Computed values

cubic CoRu7 (#225) was studied in optB86b-vdW, where its average DOS within approximately ±0.2 eV of the Fermi level equals 1.040 states/eV per atom.
Within r²SCAN, tetragonal WPd3Cu2 (#123) is found to have an average DOS within approximately ±0.2 eV of the Fermi level of 0.540 states/eV per atom.